Relaxed structures from a DFT study of these cases:
- interstitial He in VSi2 (P6222)
- a neutral Si vacancy in VSi2 (P6222)
- He trapped at a vacancy of Si in VSi2 (P6222)
- a neutral V vacancy in VSi2 (P6222)
- He trapped at a vacancy of V in VSi2 (P6222)
- He migration by the interstitial mechanism in VSi2 (P6222)

They can include metastable forms, forms that only their symmetry keeps from distorting, and reference structures, such as a clean host or a free molecule. Many lattices were held, and may come from another functional. Learned potentials proposed many of the starting structures, and made any amorphous part.

A supercell (1 He, 108 Si and 53 V atoms), relaxed in r2SCAN:
162
Lattice="0 0 12.6569 13.5951 0 0 -6.7976 11.7737 0" pbc="T T T"
Si 5.628 0.635 1.05
V 3.402 1.97 1.036
V 7.929 9.803 1.036
Si 5.702 11.138 1.049
Si 1.185 0.644 1.058
Si 10.169 0.637 1.054
V -1.118 1.962 1.059
V 7.937 1.963 1.052
Si 1.167 3.277 1.056
Si 5.69 3.285 1.054
Si 10.23 3.286 1.055
Si -1.158 4.566 1.052
Si 3.371 4.562 1.056
Si 7.905 4.561 1.054
V 1.134 5.892 1.054
V 5.665 5.887 1.055
V 10.196 5.882 1.054
Si -1.107 7.207 1.052
Si 3.425 7.212 1.054
Si 7.959 7.212 1.056
Si -3.432 8.497 1.056
Si 1.1 8.487 1.055
Si 5.64 8.489 1.054
V -1.147 9.811 1.059
V 3.393 9.811 1.052
Si -3.45 11.129 1.058
Si 1.161 11.136 1.054
Si 4.541 1.302 3.147
Si 6.788 10.471 3.147
He 2.267 -0.001 3.163
V 6.786 0 3.164
V 11.341 -0.001 3.164
Si -0.008 1.301 3.179
Si 9.064 1.278 3.163
Si 6.791 2.645 3.159
Si 11.336 2.645 3.167
Si 2.266 2.653 3.163
V -0.003 3.938 3.159
V 4.535 3.938 3.167
V 9.064 3.921 3.164
Si -2.265 5.199 3.163
Si 2.266 5.193 3.163
Si 6.797 5.199 3.163
Si -0.001 6.574 3.163
Si 4.533 6.574 3.164
Si 9.064 6.581 3.163
V -2.262 7.835 3.159
V 6.795 7.835 3.168
V 2.266 7.852 3.164
Si -4.532 9.121 3.163
Si -0.006 9.128 3.167
Si 4.539 9.128 3.159
Si -2.256 10.472 3.18
Si 2.266 10.495 3.163
Si 3.347 0.644 5.268
Si 7.958 0.637 5.273
Si 12.498 0.636 5.278
V 1.13 1.971 5.29
V 5.651 1.962 5.268
V 10.191 1.963 5.274
Si -1.157 3.284 5.273
Si 3.367 3.276 5.27
Si 7.898 3.286 5.272
Si 1.16 4.563 5.271
Si 5.69 4.567 5.274
Si 10.222 4.562 5.273
V -1.133 5.887 5.272
V 3.399 5.892 5.273
V 7.931 5.882 5.272
Si -3.426 7.211 5.272
Si 1.108 7.212 5.273
Si 5.64 7.207 5.275
Si -1.108 8.489 5.272
Si 3.432 8.488 5.272
Si 7.963 8.498 5.27
V -3.396 9.803 5.29
V 1.139 9.811 5.274
V 5.679 9.812 5.268
Si -5.613 11.13 5.268
Si -1.169 11.137 5.278
Si 3.372 11.136 5.273
Si 1.105 0.633 7.386
Si 5.629 0.641 7.385
Si 10.17 0.638 7.382
V -1.132 1.961 7.384
V 3.403 1.965 7.395
V 7.927 1.961 7.381
Si 1.163 3.286 7.388
Si 5.689 3.284 7.383
Si 10.225 3.285 7.381
Si -1.161 4.564 7.383
Si 3.371 4.565 7.381
Si 7.901 4.561 7.383
V -3.398 5.884 7.382
V 1.132 5.889 7.382
V 5.665 5.887 7.384
Si -1.105 7.21 7.383
Si 3.428 7.213 7.383
Si 7.958 7.209 7.381
Si -3.429 8.488 7.388
Si 1.105 8.488 7.381
Si 5.64 8.49 7.383
V -1.133 9.812 7.384
V 3.402 9.813 7.381
V 7.927 9.809 7.395
Si -3.371 11.141 7.386
Si 1.16 11.136 7.382
Si 5.7 11.133 7.385
V 2.266 0 9.492
V 6.799 0 9.492
V 11.327 0 9.492
Si 0.002 1.275 9.488
Si 4.53 1.275 9.496
Si 9.064 1.276 9.492
Si 2.266 2.65 9.492
Si 6.797 2.648 9.491
Si 11.33 2.648 9.493
V -0.001 3.925 9.49
V 4.532 3.925 9.494
V 9.063 3.923 9.492
Si -2.265 5.199 9.492
Si 2.266 5.2 9.492
Si 6.797 5.199 9.492
Si -0.001 6.574 9.492
Si 4.532 6.574 9.492
Si 9.063 6.574 9.492
V -2.265 7.848 9.49
V 6.797 7.848 9.494
V 2.266 7.85 9.492
Si -4.532 9.124 9.492
Si -0.001 9.125 9.493
Si 4.532 9.125 9.491
Si -2.268 10.499 9.488
Si 2.266 10.497 9.492
Si 6.799 10.499 9.496
Si 3.426 0.633 11.598
Si 7.957 0.638 11.602
Si 12.497 0.641 11.599
V 1.129 1.965 11.588
V 5.664 1.961 11.6
V 10.2 1.961 11.603
Si -1.156 3.284 11.601
Si 3.369 3.286 11.596
Si 7.903 3.285 11.602
Si 1.16 4.565 11.602
Si 5.692 4.564 11.601
Si 10.225 4.561 11.601
V -1.133 5.887 11.599
V 3.4 5.889 11.601
V 7.93 5.885 11.602
Si -3.426 7.208 11.603
Si 1.104 7.212 11.601
Si 5.637 7.209 11.601
Si -1.11 8.49 11.601
Si 3.426 8.489 11.602
Si 7.96 8.488 11.597
V -3.395 9.809 11.588
V 1.13 9.813 11.603
V 5.665 9.812 11.599
Si -5.692 11.141 11.598
Si -1.168 11.132 11.599
Si 3.373 11.136 11.602
